First-principles data

Calculations on a surface Ru atom (bonded to 6 Al and 4 Ru, and to F of the adsorbate; 0.1 Å above the adsorbate-free surface's top heavy atom) beside reacted SiMe3F (split into C2H6FSi (on Ru) and CH3 (on Ru)) on bare RuAl(110) surface (adsorbed at an areal density of 1.00/nm²) with r2SCAN on r2SCAN+rVV10 geometries (remark: other products may be lower) yield an initial-state Bader charge of Ru (no core hole) of -1.62 e and a Q_Bader of Ru (final state, incl. core-hole charge) of -1.46 e.

With ωB97M(2)//PBE0-D3(BJ), we obtain for the gas-phase reaction SiPh(OMe)3 + HF → SiF(OMe)3 + C6H6 (remark: not checked against measurements) a ΔH(298 K) of reaction of -140.5 kJ/mol.

With HSE06 (partly with r2SCAN force constants) + T-matrix and Boltzmann transport, we obtain for a vacancy on C's site in 4H-SiC in P63mc (4H polytype, hexagonal (h) C site, charge +2, no free-carrier scattering, 1e20 defects/cm³, averaged over directions) (remark: the same calculation in r2SCAN missed its lab check on dopants that give free carriers; the defect's scattering is probably a little low; from a small supercell, whose images affect the defect strongly; a lower structure may have been missed; this charge state may not be the stable one) a 300 K lattice thermal conductivity with phonon MFPs boundary-limited to 20 nm of 25.0 W m⁻¹ K⁻¹, a 300 K lattice thermal conductivity with phonon MFPs boundary-limited to 100 nm of 50.8 W m⁻¹ K⁻¹ and a 300 K lattice thermal conductivity with phonon MFPs boundary-limited to 1000 nm of 87.3 W m⁻¹ K⁻¹.

Calculations on a (10-10)-cut slab of B4 (wurtzite, P63mc) GaN with 4 cationic layers and vacuum on both sides (uncovered surfaces) with r2SCAN+rVV10 (remark: not checked against measurements) yield a CN_eff (cation layer 1 from the surface, two-face average) of 3.4 and a CN_eff (cation layer 2 from the surface, two-face average) of 4.0.

With PBE0-D3(BJ), we obtain for the gas-phase reaction Cu4I4 → 4 CuI (remark: not checked against measurements) a Δ_dissH(298 K) of 700.3 kJ/mol and a ΔS at 298 K and 1 bar of 464 J/(mol K).

With r²SCAN, we obtain for h-BN-like layered hexagonal AlN (layers held flat) (in-plane lattice fixed to that of wurtzite (0001) at +2% biaxial strain) (remark: not checked against measurements) a unit-cell parameter a of 3.169 angstrom and a lattice constant c of 4.303 angstrom.

Calculations on the initial uptake of tetraisopropoxohafnium with no inhibitor on bare Cu(111) versus amorphous Al2O3 with 7.2 OH per nm² (precursor at 10 Pa) with transition-state theory on r2SCAN+rVV10 (no better than guessing on published processes) (remark: this method missed its lab check on sticking probabilities; first steps on ideal surfaces, not a film's selectivity; one patch of a glass that a learned potential made; the slab has a lower form; this approach missed its lab check on selectivity; uptake on Al2O3 may be too high; uptake on Cu(111) may be too high) yield a log10(R_Cu(111)/R_Al2O3) for uptake at 150 °C of 0.0, a log10(R_Cu(111)/R_Al2O3) for uptake at 250 °C of 0.0 and a log10(R_Cu(111)/R_Al2O3) for uptake at 350 °C of -0.1.

With rev-vdW-DF2 with HSE06 band edges, we obtain for a Re substitutional on Ge in zinc-blende Ge0.5Si0.5 (Δμi = 0 for all elements, relative to the elemental phases) (remark: not checked against measurements) an E_form (EF at midgap) of 2.23 eV and an equilibrium charge state for a mid-gap Fermi level of -1 e.